DFT results

Compound  System  Method  Remark  Result
Au at the coincidence boundary between Mo (110) and TiN (001)  area per solute 0.84 nm², supercell with 12:10 surface cells, rotation angle 26.2°, in-plane strains in TiN of -1.9% and -4.1%  r2SCAN meta-GGA  this method missed its lab check; an idealized interface, with no sites tried inside the TiN; the fracture surfaces are metastable  solute-induced change in the work of separation per solute atom in the Rice-Wang model, solute on the TiN side after fracture (negative = embrittling) 0.63 eV; ΔW$_{sep}$ (solute on the TiN fracture surface) 0.12 J m-2
gas-phase proton-transfer reaction MoCl$_5$ + HBr → MoBrCl$_4$ + HCl  -  PBE0-D3(BJ)//ωB97X-D3(BJ)  the same calculation in ωB97M-V missed its lab check on activation energies  ΔH‡(298 K) relative to separated reactants on the doublet surface 4.5 kJ mol⁻¹